MnNiSb2 (P-3m1) by GGA-PBEsol (remark: not the ground state) -> ΔHf -0.12 eV per atom
Sc₆CSb (#148) by r2SCAN+SOC (remark: doubtful: it includes the strain energy of another functional's geometry) -> ΔHf -0.50 eV per atom
Sn₃Pb₅O₈ (#107) by PBEsol+D3(BJ) (remark: doubtful: it includes the strain energy of another functional's geometry) -> ΔHf -1.23 eV per atom
PbZn₄S₃Se₂ (#44) by GGA-PBEsol -> ΔHf -0.62 eV per atom
Cd₃SeTe₂ (#139) by WC -> ΔHf -0.31 eV per atom
Ga3AlPBi3 (Pmm2) by r2SCAN+SOC -> ΔHf -0.07 eV per atom
NbC (Immm) by RPA@r2SCAN -> ΔHf -0.65 eV per atom; vs lab value: NbC (cubic face-centered, Fm-3m): formation enthalpy = -33.7 kcal/mol, or -0.731 eV/atom
CrMn₂Br₆ (#12) by PET-OMat-S (machine-learned potential) (remark: doubtful: it includes the strain energy of another functional's geometry) -> ΔHf -0.89 eV per atom
Li2CdSiS3Te (Cm) by PBEsol+D3(BJ) (remark: doubtful: it includes the strain energy of another functional's geometry) -> ΔHf -0.90 eV per atom
AlB₅N₃P₃ (#8) by PET-OMAD-S (machine-learned potential) -> ΔHf -0.41 eV per atom
Hf₃C₂N (#164) by HSE -> ΔHf -1.37 eV per atom
FeMg₆Ge₂ (#189) by optPBE-vdW -> ΔHf -0.04 eV per atom